Simulation summary

| Formula | System | Functional | Remark | Segregation energy relative to the film midplane, with E_seg < 0 meaning segregation is favourable [eV per Sm] |
|---|---|---|---|---|
| polar o-phase (Pca21) HfO2 (001) film with 6 layers of metal ions and vacuum on both sides | c as the polar axis, (1×2) cell, adsorbates: 2 OH⁻ (positive face) and 2 H⁺ (negative face), defects per 52 Å² cell: 2 Sm_Hf and 1 V_O, dopant site: outermost cation layer at the negative polar face | r2SCAN+rVV10 | this method missed its lab check; the doped film is only metastable with the dopants in the middle; includes a rearrangement of a face with the dopants in the middle | -0.551 |